La2Pt3Al4Sn (P-4m2) was studied in r2SCAN+SOC, where its density of states within about 0.4 eV of the Fermi energy equals 0.539 states/eV per atom.